formula	symmetry	system	functional	remark	result
Y8Ge3PS4	R-3m	neutral S vacancy (site 1 of 2), 32-atom cell, from the pure elements	TM	doubtful: it includes the strain energy of another functional's geometry	defect formation energy 4.89 eV
SrPtGa$_3$	Cmcm	(100)-oriented surface, 9.4 Å thick film	HSEsol	-	calculated band gap 0.00 eV
Ca$_2$VN$_3$	Cmc2$_1$	neutral N self-interstitial (N$_{i}$), supercell size: 36 atoms	GGA-PBEsol	-	net spin moment of the cell 1 μB; largest spin moment on one atom 0.230 μB
ordered In$_{0.25}$Ga$_{0.375}$Al$_{0.375}$N	R3m	substitutional Cd impurity at the Al site (CdAl) (site 1 of 3), doped with 16.7% cadmium	HSE	doubtful: the moment doesn't fit the electron count, so bands are partly filled on this k-mesh	calculated widest gap near the Fermi level 1.289 eV; calculated gap between filled and empty levels 0.000 eV; net spin moment of the cell 0.750 μB; largest spin moment on one atom 0.592 μB
YAl$_3$O$_6$	C2/c	(001)-oriented surface, 10.2 Å thick film	HSE	-	electron affinity 1.93 eV
Au$_2$Cu$_3$	-	film, in (001) orientation,, slab thickness of about 15 Å	DFT-LDA	-	calculated band gap 0.00 eV
Mg$_3$AuAg$_2$	P-3m1	neutral Ag vacancy (VAg) (site 1 of 3), vs. pure elements, 36 atoms/cell	HSE	doubtful: it includes the strain energy of another functional's geometry	defect formation energy 0.39 eV
CuMoO$_4$	Cmcm	-	rev-vdW-DF2	-	largest spin moment on one atom 0.609 μB